AsIn3P2 in C222; PBEsol+D3 (remark: doubtful: it includes the strain energy of another functional's geometry); formation energy -0.21 eV per atom
GeSnSrZn2 in I4mm; DFT-r2SCAN; formation energy -0.38 eV per atom
Li3PSe4 in Pmn21; DFT (LDA) (remark: doubtful: it includes the strain energy of another functional's geometry); formation energy -0.75 eV per atom
BeMgSe2 in I-42d; SG4; formation energy -0.92 eV per atom
As2Ta in P4/nmm; DFT-HSE06 (remark: doubtful: it includes the strain energy of another functional's geometry); formation energy -0.32 eV per atom
CuGaSTe in I212121; DFT-HSE06; formation energy -0.51 eV per atom
AgRbS in P63/mmc; DFT-HSE06; formation energy -0.72 eV per atom
AlCdScSe3Te in P1; DFT-PBEsol; formation energy -0.84 eV per atom
AlTiZr2 in I4/mmm; DFT-PBEsol; formation energy -0.25 eV per atom
Hg5SSe3Te in R3m; r2SCAN+rVV10; formation energy -0.20 eV per atom
MnO6SnSr2 in I4/m; DFT-r2SCAN; formation energy -2.52 eV per atom
double perovskite Cl6Cs2InNa; MACE-MPA-0 (machine-learned potential); formation energy -1.79 eV per atom
Ge2AsPSe2 in P-1; vdW-DF3-opt1; formation energy -0.07 eV per atom
MnNiPtAl in F-43m; DFT-r2SCAN; formation energy -0.70 eV per atom
Au2HfSc2 in P-3m1; PET-MAD-S 1.6 (machine-learned potential); formation energy -0.50 eV per atom
C2VZr in P63/mmc; DFT-PBEsol; formation energy -0.65 eV per atom
Al2Rh2Sn in P-3m1; DFT-r2SCAN; formation energy -0.69 eV per atom
Cd2Mg2STe3 in Pmm2; rVV10+SOC; formation energy -0.73 eV per atom
TiAlC2 in P-6m2; optB88-vdW; formation energy -0.14 eV per atom
Au3Hf2Li in P4mm; DFT-HSE06 (remark: doubtful: it includes the strain energy of another functional's geometry); formation energy -0.40 eV per atom
Co2MgNi2Sc in Imm2; DFT-HSE06; formation energy -0.35 eV per atom
Pt3S2 in R32; DFT-PBEsol; formation energy -0.08 eV per atom
ReS8Sn2Zr in C2/m; PET-MAD-S 1.6 (machine-learned potential); formation energy -0.77 eV per atom
MgK2ZnH2F4 in I4/mmm; DFT-PBEsol; formation energy -2.05 eV per atom